Relaxed structures from a DFT study of interstitial Be at the Frank partial of interstitial type in Si (Fd-3m)

They can include metastable forms and reference structures, such as a clean host or a free molecule. Learned potentials proposed many of the starting structures, and made any amorphous part.

The defect in the dipole's cell (BeSi624, charge +2), relaxed in r2SCAN:
625
Lattice="20.0514 -20.3168 -0.0005 20.2121 20.3168 -0.0013 0 0 15.3992" pbc="T T T"
Si 25.359 -12.395 0.02
Si 18.651 -9.752 0.018
Si 14.132 -9.14 0.004
Si 20.9 -9.009 0.039
Si 14.139 -6.753 0.042
Si 25.562 6.786 0.037
Si 18.798 9.02 0.037
Si 25.581 9.181 0
Si 21.046 9.77 0.016
Si 14.336 12.397 0.02
Si 25.372 -10.051 0.057
Si 27.657 -9.526 0.101
Si 27.651 -7.144 0.117
Si 20.918 -6.659 0.078
Si 29.918 -6.572 0.129
Si 23.198 -5.978 0.098
Si 16.373 -5.889 0.066
Si 23.231 -3.603 0.136
Si 16.382 -3.511 0.117
Si 11.798 -2.808 0.119
Si 18.66 -2.735 0.126
Si 21.037 2.749 0.125
Si 27.921 2.764 0.08
Si 23.318 3.531 0.113
Si 16.452 3.605 0.138
Si 23.329 5.911 0.063
Si 16.495 5.98 0.098
Si 9.777 6.559 0.131
Si 18.774 6.669 0.076
Si 12.041 7.14 0.118
Si 12.038 9.521 0.101
Si 14.321 10.053 0.057
Si 29.932 -4.175 0.173
Si 25.522 -2.911 0.162
Si 18.707 -0.364 0.189
Si 20.983 0.378 0.188
Si 14.165 2.895 0.166
Si 9.757 4.163 0.176
Si 25.483 -0.491 0.268
Si 14.173 0.475 0.278
Si 11.912 -0.293 0.425
Si 27.756 0.217 0.416
Si 8.297 -1.337 1.472
Si 31.429 1.338 1.529
Si 6.008 -1.136 1.598
Si 33.719 1.154 1.604
Si 35.856 -1.949 1.748
Si 33.747 -1.108 1.693
Si 5.949 1.125 1.656
Si 3.84 1.956 1.741
Si 37.813 1.985 1.738
Si 22.086 18.347 1.733
Si 19.747 -19.148 1.753
Si 17.57 -15.991 1.843
Si 6.385 -4.766 1.84
Si 8.502 -3.632 1.839
Si 31.193 3.677 1.843
Si 33.326 4.801 1.837
Si 22.13 16.005 1.835
Si 19.938 19.158 1.752
Si 24.117 -16.062 1.871
Si 19.764 -15.199 1.858
Si 26.442 -13.254 1.944
Si 13.09 -13.188 1.875
Si 19.758 -12.869 1.899
Si 15.276 -12.219 1.89
Si 21.992 -12.143 1.92
Si 15.276 -9.862 1.927
Si 10.813 -9.558 1.895
Si 17.506 -9.012 1.947
Si 10.856 -7.181 1.888
Si 33.332 -4.74 1.903
Si 35.625 -4.249 1.871
Si 6.362 4.738 1.899
Si 28.832 7.233 1.903
Si 22.195 9.03 1.943
Si 28.889 9.614 1.89
Si 24.422 9.887 1.921
Si 17.705 12.154 1.918
Si 24.431 12.245 1.885
Si 19.939 12.882 1.896
Si 26.612 13.225 1.865
Si 13.251 13.25 1.946
Si 19.936 15.213 1.854
Si 28.739 -10.444 2.03
Si 22.01 -9.808 1.961
Si 24.286 -9.186 1.985
Si 31 -7.501 2.04
Si 24.303 -6.823 2.02
Si 17.518 -6.651 1.988
Si 26.585 -6.212 2.045
Si 12.978 -6.022 1.971
Si 19.78 -5.88 2.006
Si 12.966 -3.587 2.035
Si 19.809 -3.517 2.047
Si 15.227 -2.732 2.049
Si 24.486 2.74 2.032
Si 19.885 3.53 2.045
Si 26.766 3.59 2.026
Si 19.916 5.893 2.004
Si 26.728 6.037 1.955
Si 13.108 6.206 2.046
Si 22.178 6.669 1.984
Si 15.388 6.826 2.02
Si 8.694 7.493 2.041
Si 15.41 9.189 1.984
Si 17.684 9.818 1.959
Si 10.955 10.437 2.03
Si 26.615 -3.804 2.081
Si 28.897 -3.175 2.133
Si 22.097 -2.79 2.065
Si 22.119 -0.414 2.119
Si 17.569 0.424 2.122
Si 17.596 2.799 2.065
Si 10.791 3.156 2.135
Si 13.07 3.8 2.082
Si 15.302 -0.338 2.175
Si 24.387 0.346 2.173
Si 28.797 -0.738 2.429
Si 10.874 0.719 2.425
Si 8.822 -0.067 3.335
Si 30.832 0.059 3.363
Si 5.032 -1.928 3.545
Si 32.526 -1.589 3.595
Si 2.876 -1.16 3.649
Si 7.147 1.596 3.577
Si 34.658 1.951 3.568
Si 20.756 -18.342 3.684
Si 36.847 -1.142 3.673
Si 2.841 1.153 3.665
Si 36.812 1.17 3.651
Si 18.932 18.351 3.683
Si 20.833 -16 3.779
Si 23.05 -15.263 3.799
Si 16.469 -15.219 3.768
Si 16.436 -12.898 3.813
Si 23.079 -12.949 3.842
Si 18.649 -12.094 3.828
Si 11.959 -10.221 3.818
Si 9.705 -6.534 3.804
Si 5.18 -4.217 3.756
Si 9.725 -4.144 3.788
Si 32.244 -3.88 3.82
Si 7.444 3.88 3.82
Si 29.95 4.164 3.805
Si 34.51 4.239 3.765
Si 30 6.561 3.8
Si 32.128 7.731 3.801
Si 25.583 9.175 3.845
Si 27.738 10.255 3.818
Si 21.051 12.11 3.825
Si 27.784 12.619 3.794
Si 23.263 12.917 3.806
Si 16.615 12.955 3.841
Si 23.225 15.239 3.765
Si 16.644 15.269 3.799
Si 18.86 16.009 3.775
Si 25.359 -12.394 3.87
Si 25.372 -10.051 3.908
Si 18.65 -9.754 3.869
Si 14.119 -9.156 3.855
Si 20.899 -9.009 3.889
Si 14.134 -6.765 3.892
Si 20.92 -6.658 3.928
Si 23.199 -5.974 3.948
Si 16.369 -5.895 3.917
Si 23.332 5.909 3.909
Si 16.495 5.98 3.948
Si 18.774 6.669 3.926
Si 25.568 6.779 3.882
Si 18.798 9.02 3.887
Si 21.046 9.769 3.866
Si 14.322 10.052 3.908
Si 14.337 12.396 3.872
Si 27.657 -9.525 3.951
Si 27.651 -7.143 3.967
Si 29.916 -6.567 3.979
Si 29.933 -4.17 4.027
Si 23.237 -3.599 3.987
Si 16.38 -3.515 3.966
Si 25.524 -2.894 4.015
Si 11.797 -2.808 3.97
Si 18.658 -2.737 3.976
Si 18.707 -0.365 4.038
Si 20.983 0.378 4.037
Si 21.044 2.749 3.969
Si 27.897 2.808 3.974
Si 14.165 2.895 4.016
Si 23.328 3.529 3.956
Si 16.452 3.605 3.987
Si 9.757 4.162 4.026
Si 9.777 6.559 3.981
Si 12.041 7.139 3.968
Si 12.038 9.521 3.952
Si 25.509 -0.474 4.126
Si 14.173 0.475 4.128
Si 11.912 -0.293 4.275
Si 27.767 0.294 4.276
Si 8.296 -1.337 5.322
Si 31.387 1.358 5.333
Si 6.008 -1.136 5.448
Si 33.733 -1.114 5.521
Si 5.946 1.125 5.508
Si 33.673 1.145 5.46
Si 19.744 -19.148 5.604
Si 35.842 -1.95 5.593
Si 3.835 1.955 5.593
Si 37.809 1.984 5.59
Si 22.085 18.347 5.584
Si 19.937 19.158 5.606
Si 24.117 -16.063 5.721
Si 17.558 -15.992 5.689
Si 19.755 -15.201 5.705
Si 13.086 -13.198 5.721
Si 19.755 -12.87 5.749
Si 15.268 -12.223 5.74
Si 10.809 -9.568 5.741
Si 10.855 -7.189 5.737
Si 6.385 -4.768 5.69
Si 33.33 -4.734 5.749
Si 35.624 -4.25 5.72
Si 8.501 -3.632 5.69
Si 31.195 3.653 5.698
Si 6.362 4.738 5.748
Si 33.307 4.793 5.697
Si 28.839 7.21 5.734
Si 28.89 9.592 5.737
Si 24.432 12.242 5.734
Si 19.939 12.881 5.746
Si 26.613 13.222 5.716
Si 19.936 15.212 5.705
Si 22.13 16.005 5.685
Si 26.442 -13.254 5.794
Si 21.99 -12.144 5.769
Si 15.275 -9.867 5.776
Si 22.009 -9.809 5.81
Si 24.285 -9.185 5.834
Si 17.503 -9.014 5.797
Si 17.517 -6.653 5.837
Si 12.976 -6.026 5.82
Si 26.721 6.044 5.814
Si 22.181 6.667 5.832
Si 22.196 9.029 5.792
Si 15.41 9.189 5.835
Si 17.685 9.817 5.809
Si 24.425 9.883 5.77
Si 17.705 12.152 5.769
Si 13.25 13.256 5.794
Si 28.739 -10.444 5.879
Si 31 -7.499 5.889
Si 24.304 -6.822 5.869
Si 26.584 -6.208 5.894
Si 19.779 -5.881 5.856
Si 26.617 -3.802 5.929
Si 12.965 -3.59 5.884
Si 19.809 -3.518 5.897
Si 22.096 -2.789 5.914
Si 15.226 -2.734 5.898
Si 24.466 2.744 5.894
Si 17.598 2.799 5.913
Si 19.889 3.53 5.892
Si 26.723 3.608 5.881
Si 13.071 3.799 5.931
Si 19.918 5.893 5.853
Si 13.108 6.206 5.896
Si 15.388 6.826 5.87
Si 8.694 7.493 5.89
Si 10.954 10.439 5.879
Si 28.895 -3.162 5.982
Si 22.118 -0.413 5.969
Si 15.302 -0.339 6.025
Si 24.383 0.349 6.021
Si 17.569 0.423 5.971
Si 10.792 3.156 5.985
Si 28.809 -0.724 6.271
Si 10.875 0.719 6.274
Si 8.823 -0.067 7.184
Si 30.853 0.073 7.185
Si 5.031 -1.927 7.395
Si 32.527 -1.588 7.437
Si 7.149 1.596 7.425
Si 34.648 1.944 7.406
Si 20.745 -18.342 7.538
Si 2.876 -1.159 7.5
Si 36.835 -1.144 7.519
Si 2.834 1.153 7.518
Si 36.801 1.169 7.502
Si 18.923 18.352 7.534
Si 20.828 -16.001 7.626
Si 23.046 -15.263 7.647
Si 16.466 -15.222 7.62
Si 5.179 -4.216 7.605
Si 9.726 -4.147 7.637
Si 29.957 4.171 7.642
Si 34.511 4.234 7.61
Si 29.992 6.561 7.648
Si 32.122 7.729 7.645
Si 27.786 12.611 7.644
Si 23.225 15.238 7.615
Si 16.644 15.27 7.648
Si 18.859 16.01 7.625
Si 23.078 -12.95 7.691
Si 16.433 -12.901 7.659
Si 25.358 -12.395 7.719
Si 18.646 -12.096 7.677
Si 11.956 -10.224 7.666
Si 18.649 -9.755 7.718
Si 14.117 -9.158 7.703
Si 20.898 -9.009 7.738
Si 14.133 -6.766 7.741
Si 9.706 -6.538 7.652
Si 32.244 -3.877 7.669
Si 7.445 3.88 7.67
Si 25.563 6.785 7.736
Si 18.799 9.02 7.737
Si 25.582 9.178 7.699
Si 21.047 9.768 7.715
Si 27.742 10.244 7.665
Si 21.051 12.109 7.675
Si 14.335 12.399 7.721
Si 23.263 12.916 7.655
Si 16.614 12.956 7.691
Si 25.371 -10.052 7.756
Si 27.656 -9.526 7.8
Si 27.651 -7.144 7.815
Si 20.919 -6.659 7.777
Si 29.915 -6.566 7.827
Si 23.198 -5.974 7.797
Si 16.368 -5.896 7.766
Si 23.237 -3.598 7.835
Si 16.379 -3.516 7.816
Si 11.797 -2.809 7.819
Si 18.657 -2.737 7.825
Si 21.035 2.749 7.824
Si 27.894 2.821 7.811
Si 23.313 3.531 7.813
Si 16.454 3.604 7.837
Si 23.329 5.91 7.763
Si 16.496 5.98 7.797
Si 9.777 6.559 7.83
Si 18.775 6.669 7.775
Si 12.041 7.139 7.817
Si 12.038 9.521 7.8
Si 14.321 10.055 7.757
Si 29.933 -4.169 7.869
Si 25.523 -2.892 7.861
Si 18.706 -0.366 7.888
Si 20.981 0.378 7.887
Si 14.167 2.895 7.865
Si 9.757 4.162 7.875
Si 25.508 -0.471 7.97
Si 14.173 0.474 7.977
Si 11.912 -0.294 8.124
Si 27.763 0.303 8.11
Si 8.297 -1.337 9.17
Si 31.38 1.358 9.167
Si 6.009 -1.136 9.297
Si 33.665 1.149 9.306
Si 35.835 -1.948 9.445
Si 33.725 -1.111 9.367
Si 5.949 1.125 9.355
Si 3.839 1.956 9.44
Si 37.792 1.982 9.445
Si 22.083 18.347 9.434
Si 19.731 -19.148 9.46
Si 17.559 -15.993 9.538
Si 6.385 -4.766 9.538
Si 8.502 -3.632 9.538
Si 31.193 3.652 9.542
Si 33.305 4.794 9.54
Si 22.129 16.005 9.534
Si 19.934 19.158 9.453
Si 24.116 -16.062 9.569
Si 19.756 -15.202 9.557
Si 26.441 -13.254 9.643
Si 13.085 -13.197 9.563
Si 19.755 -12.871 9.597
Si 15.268 -12.223 9.587
Si 21.99 -12.145 9.619
Si 15.274 -9.866 9.624
Si 10.809 -9.568 9.59
Si 17.503 -9.014 9.645
Si 10.855 -7.189 9.586
Si 33.329 -4.732 9.597
Si 35.623 -4.249 9.569
Si 6.361 4.738 9.597
Si 28.841 7.208 9.584
Si 22.195 9.03 9.644
Si 28.891 9.591 9.591
Si 24.423 9.886 9.621
Si 17.705 12.154 9.619
Si 24.431 12.244 9.585
Si 19.939 12.882 9.596
Si 26.612 13.224 9.561
Si 13.249 13.257 9.645
Si 19.935 15.213 9.554
Si 28.739 -10.445 9.728
Si 22.009 -9.81 9.659
Si 24.285 -9.186 9.683
Si 31 -7.502 9.735
Si 24.303 -6.823 9.718
Si 17.517 -6.653 9.686
Si 26.583 -6.211 9.742
Si 12.976 -6.026 9.669
Si 19.779 -5.881 9.705
Si 12.965 -3.59 9.734
Si 19.808 -3.518 9.746
Si 15.226 -2.734 9.748
Si 24.466 2.744 9.745
Si 19.885 3.53 9.746
Si 26.725 3.606 9.722
Si 19.916 5.893 9.704
Si 26.721 6.044 9.665
Si 13.108 6.206 9.745
Si 22.179 6.668 9.684
Si 15.388 6.826 9.719
Si 8.694 7.493 9.74
Si 15.41 9.189 9.684
Si 17.684 9.818 9.659
Si 10.954 10.437 9.728
Si 26.614 -3.804 9.775
Si 28.893 -3.169 9.825
Si 22.095 -2.79 9.763
Si 22.118 -0.414 9.819
Si 17.568 0.423 9.821
Si 17.596 2.799 9.765
Si 10.792 3.156 9.834
Si 13.071 3.8 9.781
Si 15.302 -0.339 9.875
Si 24.383 0.348 9.867
Si 28.789 -0.729 10.101
Si 10.875 0.719 10.124
Si 8.823 -0.068 11.033
Si 30.828 0.065 11.009
Si 5.033 -1.928 11.244
Si 32.518 -1.581 11.287
Si 2.877 -1.16 11.348
Si 7.15 1.596 11.274
Si 34.619 1.946 11.262
Si 20.756 -18.342 11.381
Si 36.837 -1.142 11.364
Si 2.841 1.153 11.364
Si 36.782 1.17 11.363
Si 18.925 18.353 11.383
Si 20.832 -16 11.475
Si 23.049 -15.263 11.497
Si 16.471 -15.22 11.47
Si 16.435 -12.898 11.506
Si 23.078 -12.95 11.54
Si 18.649 -12.095 11.526
Si 11.959 -10.22 11.515
Si 9.705 -6.533 11.499
Si 5.18 -4.217 11.454
Si 9.725 -4.144 11.486
Si 32.241 -3.874 11.52
Si 7.444 3.88 11.519
Si 29.946 4.156 11.487
Si 34.512 4.239 11.45
Si 30.001 6.559 11.499
Si 32.128 7.732 11.489
Si 25.581 9.181 11.55
Si 27.736 10.258 11.508
Si 21.05 12.11 11.524
Si 27.783 12.622 11.491
Si 23.263 12.918 11.506
Si 16.613 12.958 11.542
Si 23.225 15.24 11.465
Si 16.642 15.273 11.498
Si 18.858 16.01 11.475
Si 25.358 -12.395 11.569
Si 25.371 -10.053 11.606
Si 18.65 -9.755 11.566
Si 27.656 -9.528 11.649
Si 14.12 -9.156 11.551
Si 20.898 -9.01 11.587
Si 14.134 -6.764 11.591
Si 20.919 -6.659 11.626
Si 23.198 -5.976 11.646
Si 16.369 -5.894 11.615
Si 23.329 5.911 11.614
Si 16.495 5.98 11.647
Si 18.774 6.669 11.626
Si 25.563 6.786 11.585
Si 18.798 9.02 11.587
Si 12.038 9.521 11.65
Si 21.046 9.769 11.565
Si 14.321 10.053 11.607
Si 14.336 12.397 11.569
Si 27.65 -7.146 11.663
Si 29.915 -6.574 11.673
Si 29.933 -4.179 11.71
Si 23.234 -3.601 11.684
Si 16.38 -3.515 11.666
Si 25.521 -2.899 11.708
Si 11.798 -2.807 11.668
Si 18.658 -2.737 11.675
Si 18.706 -0.365 11.738
Si 20.981 0.378 11.736
Si 21.038 2.749 11.676
Si 27.888 2.805 11.656
Si 14.165 2.895 11.715
Si 23.319 3.531 11.664
Si 16.452 3.605 11.687
Si 9.757 4.162 11.725
Si 9.777 6.559 11.68
Si 12.041 7.139 11.667
Si 25.501 -0.478 11.819
Si 14.173 0.475 11.827
Si 11.912 -0.293 11.974
Si 27.758 0.287 11.955
Si 8.297 -1.337 13.021
Si 31.327 1.355 13.01
Si 6.009 -1.136 13.147
Si 33.726 -1.092 13.206
Si 5.95 1.125 13.205
Si 33.641 1.174 13.183
Si 19.747 -19.148 13.302
Si 35.838 -1.938 13.291
Si 3.84 1.956 13.289
Si 37.812 1.985 13.282
Si 22.086 18.347 13.283
Si 19.938 19.158 13.302
Si 24.118 -16.062 13.419
Si 17.567 -15.991 13.386
Si 19.761 -15.2 13.405
Si 13.094 -13.176 13.41
Si 19.756 -12.87 13.447
Si 15.28 -12.215 13.437
Si 10.812 -9.558 13.436
Si 10.855 -7.181 13.435
Si 6.385 -4.766 13.389
Si 33.329 -4.737 13.443
Si 35.62 -4.241 13.418
Si 8.502 -3.632 13.388
Si 31.221 3.717 13.394
Si 6.362 4.738 13.447
Si 33.352 4.816 13.406
Si 28.826 7.237 13.407
Si 28.887 9.616 13.433
Si 24.431 12.245 13.435
Si 19.939 12.882 13.446
Si 26.612 13.225 13.413
Si 19.935 15.213 13.403
Si 22.13 16.005 13.384
Si 26.442 -13.253 13.493
Si 21.991 -12.144 13.469
Si 15.278 -9.859 13.474
Si 22.008 -9.81 13.509
Si 24.284 -9.189 13.533
Si 17.507 -9.011 13.495
Si 17.518 -6.65 13.536
Si 12.978 -6.022 13.519
Si 26.72 6.047 13.516
Si 22.178 6.669 13.534
Si 22.194 9.03 13.493
Si 15.409 9.189 13.534
Si 17.684 9.818 13.509
Si 24.422 9.887 13.471
Si 17.705 12.154 13.468
Si 13.25 13.253 13.493
Si 28.739 -10.444 13.578
Si 31 -7.5 13.585
Si 24.3 -6.826 13.568
Si 26.582 -6.219 13.592
Si 19.781 -5.88 13.554
Si 26.606 -3.815 13.623
Si 12.965 -3.587 13.583
Si 19.808 -3.517 13.596
Si 22.096 -2.79 13.612
Si 15.227 -2.732 13.598
Si 24.473 2.744 13.599
Si 17.595 2.799 13.615
Si 19.884 3.53 13.596
Si 26.741 3.606 13.565
Si 13.07 3.8 13.631
Si 19.916 5.893 13.554
Si 13.108 6.206 13.595
Si 15.388 6.826 13.569
Si 8.694 7.493 13.59
Si 10.955 10.437 13.578
Si 28.891 -3.204 13.671
Si 22.115 -0.414 13.668
Si 15.302 -0.338 13.725
Si 24.38 0.348 13.714
Si 17.569 0.424 13.671
Si 10.791 3.156 13.685
Si 28.777 -0.777 13.941
Si 10.875 0.719 13.974
Si 30.848 -0.043 14.844
Si 8.823 -0.068 14.884
Be 30.353 2.201 15.043
Si 5.033 -1.927 15.094
Si 7.15 1.596 15.125
Si 34.666 1.959 15.101
Si 20.756 -18.341 15.231
Si 32.594 -1.616 15.152
Si 2.877 -1.159 15.198
Si 36.84 -1.143 15.216
Si 2.842 1.153 15.214
Si 36.818 1.17 15.198
Si 18.928 18.352 15.231
Si 20.833 -16 15.326
Si 23.05 -15.262 15.347
Si 16.491 -15.214 15.322
Si 5.18 -4.216 15.305
Si 9.726 -4.144 15.337
Si 34.538 4.245 15.318
Si 30.004 6.725 15.34
Si 32.172 7.779 15.345
Si 27.784 12.62 15.343
Si 23.225 15.24 15.315
Si 16.642 15.274 15.345
Si 18.859 16.01 15.324
Si 16.439 -12.894 15.36
Si 23.079 -12.949 15.391
Si 18.652 -12.092 15.377
Si 11.969 -10.184 15.366
Si 9.706 -6.534 15.351
Si 32.244 -3.897 15.372
Si 7.444 3.88 15.369
Si 29.949 4.353 15.372
Si 27.737 10.255 15.363
Si 21.05 12.11 15.374
Si 23.262 12.918 15.356
Si 16.613 12.959 15.389
